formula, symmetry, system, functional, remark, result
theta-Al₂O₃, C2/m, "Mg_Al-Hf_Al pair, in its lowest form at each charge", DFT-HSE06, the supercell may bias an open shell's anisotropy; not checked against measurements, "dΔE_f/dε for (001) in-plane biaxial strain (positive in tension), q = +1, ε_F = 0 at the VBM -327 meV/%; dE^f/dε under [100] uniaxial tension, charge state +1, E_F = E_V -81 meV/%"
"oxygen vacancy in amorphous mixed In–W oxide, metal ratio In:W = 5:1", -, mean over sites, DD-PBE0, a learned potential made the glass; not checked against measurements, "lowest one-hop vacancy diffusion barrier, q = +2 0.64 eV"
4H-SiC, P6₃mc, "O_C-N_C pair, on the hexagonal site of C and the quasi-cubic site of C, net spin 1 μB at charge 0 and 0 μB at charge -1, in a metastable form at charge -1", DFT-r2SCAN, one charge is never the lowest (negative U); one charge would lose its carrier to a band; such energies were too low in their lab check, "vertical excitation energy from the defect level to the CBM, initial charge state -1 0.82 eV; vertical optical emission energy, defect to valence band, charge -1 before capture 1.79 eV"
SiO₂/GaN structure with polar interfaces, -, N atom (bonded to 1 Ge at 1.89 Å and 3 Ga at 1.91 to 1.98 Å; bonded to the added Ge; 1.6 Å into the GaN from the interface at the Ga face (0001) of GaN) at a Ga dangling bond (backed by three N) with Ge in place of the Ga (charge +1; spin moment 1 μB; 0.7 Å into the GaN from the interface at the Ga face (0001) of GaN) in a stack, PBEsol ΔSCF on HSE06 geometries, atoms' shifts narrowly missed their lab check; one small model of the interface; the mean of any spin-split line, N 1s core-level shift (CLS) from the mean binding energy inside the GaN in the absence of the defect 0.45 eV